Calculated properties

- zinc-blende ZnS, Fe_Zn, μ_i = μ_i(pure element) for every species: HSE06 (remark: a hybrid suits this metal reservoir poorly; not checked against measurements) midgap formation energy 0.32 eV, most stable charge state with the Fermi level at midgap 0.00 e, ΔE_f(q = +1) with the Fermi energy at the VBM -0.35 eV, ΔE_f(q = 0) with the Fermi energy at the VBM 0.32 eV, ΔE_f(q = -1) with the Fermi energy at the VBM 3.53 eV
- InAl₃As₄ (space group P-43m, cubic), C_Al, chemically ordered alloy, elemental reservoirs (Δμ_i = 0 for all species): rev-vdW-DF2 with HSE06 band edges (remark: not checked against measurements) midgap formation energy 5.01 eV, most stable charge state with the Fermi level at midgap 1 e